vdW-DF-cx gives tetragonal Ca4ZnO5 [I4, tetragonal] (+3.6% shear strain between [001] and [110]) a computed band gap of 3.25 eV.